Computed values

Task: estimate the DFT-LDA result for Mo2W2SeSTe6 in Pm (remark: doubtful: it includes the strain energy of another functional's geometry).
Answer: formation energy -0.29 eV per atom

Task: estimate the MACE-MPA-0 (machine-learned potential) result for GaAlY2O6 in R3.
Answer: formation energy -3.11 eV per atom